Compound, Space group, Case, Method, Remark, Result
alpha-arsenic tritelluride, C2/m, Cᵢ, DD-RSH-CAM, "a lower state may be missing; spin-orbit coupling matters here, and is left out; a charge may not be stable; this method missed its lab check", double donor level (+1/+2) above Ev 0.25 eV; double donor level (+1/+2) below Ec 0.36 eV
clean Ir(111), -, "N atom (in C8H20N2Si; bonded to 2 C and Si, and to Ir of the surface) of reacted SiH2(NEt2)2 (split into C8H20N2Si (on Ir) and 2 × H (on Ir)), θ = 0.63 nm⁻²", r2SCAN ΔSCF on r2SCAN+rVV10 geometries, "its lab check passed, but had no case like this; other products may be lower", N 1s core-level binding energy relative to EF (calibrated against one experimental peak) 398.77 eV
aqueous cleavage of the Si-O bond of Si(OH)3-OB(OH)2 (a cluster model of borosilicate glass) by HO2⁻ (keeping its O-O bond), -, "associative pathway, 3 additional explicit waters, etchant concentration 1 mol/L", r2SCAN-D4/SMD//B3LYP-D4, this method missed its lab check; the change with temperature is unreliable, log10 of the per-bond transition state theory rate in s⁻¹ at 80 °C in 1 M etchant 4.4
CHNC adsorbed on Pt(111), -, -, r2SCAN+rVV10//rev-vdW-DF2, the same calculation in rev-vdW-DF2 missed its lab check, "formation energy relative to CH₄(g), NH₃(g) and H₂(g) 3.87 eV"
the reaction AlCl3* → AlCl2* + Cl* on Al-terminated Al3Ta(110) precovered with 17.2 Al per nm², -, 1.4 nm² cell, harmonic transition-state theory on optB88-vdW//rev-vdW-DF2, "the same calculation in rev-vdW-DF2 missed its lab check on clean surfaces' barriers; the saddle has no imaginary mode on a rigid slab; may be too fast, as any rise to the separated fragments isn't counted", lg(k_fwd/s⁻¹) at 200 °C 10.9; lg(k_fwd/s⁻¹) at 300 °C 11.3; lg(k_fwd/s⁻¹) at 400 °C 11.5; log10 of the reaction probability per gas-surface collision at 300 °C 0.0
"IrO₂ (110) surface, no adsorbates", -, "etch step *OH + *OH → *O + H2O(g) (H2O forming from OH and a neighbouring OH; once the site has reacted with 2 HCl), surface area of 1.20 nm² per cell", r2SCAN+rVV10, not checked against measurements; the initial surface may have a lower form, barrier height 2.77 eV
Si(110) with H termination away from the reaction site, -, "reaction H2O(g) → OH* + H* (dissociative adsorption) at two top atoms that face each other across a trough (bare Si and bare Si), A = 1.25 nm² per surface cell", r2SCAN+rVV10, -, "O–Si distance for the bond formed in the reaction, in the product 1.67 Å; H–Si distance for the bond formed in the reaction, in the product 1.49 Å"
gaseous AsPhCl2, -, name: dichloro(phenyl)arsine, CCSD(T)//ωB97X-D3(BJ), not checked against measurements, first vertical ionization energy 9.64 eV; adiabatic ionization potential 9.09 eV; vertical EA 0.14 eV; electron affinity E(optimized neutral) − E(optimized anion) 1.54 eV; vertical detachment energy of the anion 3.51 eV
hafnium diboride, P6/mmm, "V_Hf–C complex, 3-fold B-coordinated C, matrix B moved away from the lattice positions", DFT (r2SCAN), -, Bader charge on C -2.07 e; carbon atomic volume V from Bader partitioning 12.2 Å3
the reaction ScCp2Cl* → Sc(cyclo[CCHCHCHCH])CpCl* + H* on Al/Sc-terminated Al3Sc(111) precovered with 6.9 CH3 per nm², -, 2.03 nm² cell, harmonic transition-state theory on RPBE//rev-vdW-DF2, "the barrier may be far too high, as the path may not begin at the reactant's lowest pose; the surface itself rearranges; the layer rearranges into a higher form than its reference, and a lower one may exist; may be too fast, as any rise to the separated fragments isn't counted", log10 of the unblocked reaction probability per gas-surface encounter at 300 °C (no blocking by the layer) -28.6
monoclinic HfO2, P21/c, "Ca on Hf's site next to F on O's site, charge 0, spin 1/2, on the O site with 3 Hf at a mean 2.08 Å, about C1 symmetry", DD-PBE0 on HSE06 geometries, this charge is never the stable one, sum of Ca atomic spin populations 0.01 electrons; sum of F atomic spin populations 0.00 electrons; sum of Hf atomic spin populations -0.02 electrons; sum of O atomic spin populations 1.01 electrons
reaction AlH3(N(CH3)3)* → AlH3* + N(CH3)3* on Al/Ni-terminated NiAl(110) precovered with 3.0 (EtCp) per nm², -, in-plane cell area 1.64 nm², rev-vdW-DF2, "this method missed its lab check on clean surfaces' barriers; the layer rearranges into a higher form than its reference, and a lower one may exist; only an estimate, as no saddle converged", activation energy from the adsorbed reactant 0.65 eV
first transition state in aqueous cleavage of the Si-N bond of SiF₃-NHSiH₃ (cluster model of silicon nitride) by F⁻, -, "4 further explicit waters, etchant at 1 mol/L, associative path; at this point: Si-F forms", B3LYP-D4/C-PCM, -, Si(central)–N(leaving) bond length 1.660 Å; magnitude of the imaginary vibrational frequency 31 1/cm; incipient Si–F bond length 3.212 Å; angle of the bond being formed to the leaving-group bond 61 degrees
clean β-Si₃N₄(101̄0) surface, -, "surface Si atom (bonded to 3 N; 0.1 Å below the adsorbate-free surface's top heavy atom; one of 2 alike) beside reacted WF6 (split into F4W (on N) and 2 × F (on Si)), θ = 0.76 nm⁻²", r2SCAN on r2SCAN+rVV10 geometries, other products may be lower, ground-state q_Bader(Si) 2.96 e; atoms-in-molecules (AIM) charge on Si with the core vacancy present and its charge counted 2.81 e
amorphous Ga-Zn oxide (Ga:Zn = 5:1), -, "O atom (bonded to 3 Ga; 3.54 Å from the defect) at interstitial H (charge +1; as a hydroxyl; nearest metals Ga at 2.5 Å, Ga at 2.6 Å, Ga at 3.1 Å, Ga at 3.4 Å and Ga at 3.5 Å)", HSE06 on r2SCAN geometries, such values missed their lab check; a learned potential made the glass, ¹⁷O quadrupole coupling constant (C_Q) 5.97 MHz
elementary step Ni(CH₂CHCH₂)₂* + * → Ni(CH₂CHCH₂)* + CH₂CHCH₂* on Al-terminated Ni₂Al₃(101̄1), -, -, rev-vdW-DF2, this method missed its lab check, activation energy from the adsorbed reactant 0.23 eV; ETS relative to the gas-phase reactant -3.10 eV
monoclinic ZrO2, P21/c, "Cl on O's site next to Y on Zr's site, charge -1, spin 1/2, on the O site with 3 Zr at a mean 2.09 Å, about C1 symmetry, nucleus: Zr with 7 O at 2.06 to 2.29 Å, 5.56 Å from the atom with the most spin", DD-PBE0 on HSE06 geometries, "hardly checked against measurements for such a metal; the orbital term is left out, and may be large; the isotropic part lacks core polarization", anisotropic component (A∥ − A_iso)/2 of the ⁹¹Zr hyperfine tensor 0.33 MHz
"4H-SiC(0001̄) surface with every top-layer C capped by one H, after 3.1 H per nm² are exchanged for I", -, surface area of 0.98 nm² per cell, r2SCAN+rVV10, on the hexagonally stacked one of this polytype's two terraces, mean Bader charge of added I bonded to 1 C -0.01 e; average I–C distance for added I with 1 bonded C neighbours 2.187 Å
aluminum nitride, -, "Ca_{Al}-Ca_{Al}, charge -1, spin 1/2, about Cs symmetry, nucleus: Al with 4 N at 1.84 to 1.89 Å, 1.84 Å from the atom with the most spin, mean of 2 alike", DD-PBE0 on HSE06 geometries, -, quadrupole coupling constant CQ(²⁷Al) 4.35 MHz; spin-up minus spin-down electron count in the atom's Voronoi cell -0.002 electrons
MgBr₂-on-ZrSe₂ parallel bilayer in the intermediate stacking midway between AbC AbC and AbC BcA, -, "site order bottom to top, uppercase = anion, coherently strained layers", rev-vdW-DF2, not checked against measurements, electrostatic potential difference (vacuum above minus vacuum below) 124.5 mV
a-In–Ga–Zn–O with cation ratio In:Ga:Zn = 3:1:1, -, "O atom (bonded to 3 In and 1 Zn; 3.74 Å from the defect) at an O vacancy (charge +2; the missing O was bonded to 3 In; nearest metals In at 2.4 Å, In at 2.5 Å, In at 3.0 Å, Zn at 3.1 Å and In at 3.2 Å)", LAK on r2SCAN geometries, such values missed their lab check; a learned potential made the glass, ¹⁷O quadrupole coupling constant (C_Q) 2.24 MHz
C diffusion along the coincidence interface of Ir(111) with N-terminated wurtzite AlN(000-1), -, "4:3 lattice match, 30° rotation, strains of 1% and 1% in AlN", DFT (r2SCAN), this method missed its lab check; an idealized interface, carbon interstitial migration energy in the [1̄01] direction 0.98 eV; carbon interstitial migration energy in the [12̄1] direction 0.98 eV
Ti substituted for Mo at the coincidence interface of tetragonal MoSi₂(110) and the Si-terminated 3C-SiC(111) surface, -, "A = 0.71 nm² per solute, coincidence lattice of 4:9 surface meshes, azimuthal rotation 0.1°, SiC strained by -2% and -2.3%", DFT (PBEsol), "not checked against measurements; an idealized interface, with no sites tried inside the SiC", "segregation energy at the most stable site, relative to a substitutional site in bulk MoSi₂ (negative = favorable segregation) -0.84 eV"
zinc(II) oxide, -, "Pd_{Zn}, charge state +1, 3 unpaired electrons, free-carrier scattering neglected, defect concentration 1 × 10²⁰ cm⁻³", HSE06 (partly with r2SCAN force constants) + T-matrix and Boltzmann transport, the same calculation in r2SCAN missed its lab check on dopants that give free carriers; the defect's scattering is probably a little low; leaves out scattering by the defect's spin or reorientation; the longest shear waves are probably too slow, average rate of phonon scattering by defects at 0.5 THz 0.018 ns⁻¹; average rate of phonon scattering by defects at 1 THz 0.30 ns⁻¹